Calculated properties

formula	space group	case	method	energy of substitution [eV]
Ta4SiSe8	F-43m	Sb substituting for Si, 1 in 4	DFT-r2SCAN	-0.02